Simulation summary

compound & symmetry & method & remark & result \\
\hline
Hf4N4SO & Cmmm & r2SCAN & doubtful & directional harmonic mean hole mass ⟨1/mh*⟩⁻¹ 0.618 mₑ \\
BaAgAuS2 & Cmme & optPBE-vdW & - & directional harmonic mean hole mass ⟨1/mh*⟩⁻¹ 0.369 mₑ \\
Al3P2As & C222 & PBEsol & - & directional harmonic mean hole mass ⟨1/mh*⟩⁻¹ 0.305 mₑ; G_Hill 43.61 GPa; E_VRH 111.1 GPa; Poisson's ratio (Voigt–Reuss–Hill average) 0.274; Vickers hardness HV from an empirical formula 6.585 GPa \\
ZnGe2O5 & C2/c & r2SCAN & doubtful & directional harmonic mean hole mass ⟨1/mh*⟩⁻¹ 2.419 mₑ \\